## single CuInP2S6-type layer of AgAlP2Se6, relaxed from a polar start, dipole pointing up
DFT (PBEsol) results
remark: not checked against measurements; it has no polar well
valence band edge referenced to the upper vacuum level: -5.416 eV
E_CBM w.r.t. the vacuum above the top surface: -3.935 eV

## 6-layer stack of BN in Ab Bc Ca Bc Ab Bc stacking, sites lettered from the bottom, anions in capitals
optB86b-vdW results
remark: not checked against measurements
valence band edge referenced to the upper vacuum level: -5.869 eV
E_CBM w.r.t. the vacuum above the top surface: -1.758 eV